{"compound": "FeCo₂B", "space_group": "Pna2₁", "method": "r2SCAN", "mean interatomic distance between cobalt and its 2 nearest neighbouring atoms [Å]": 2.054}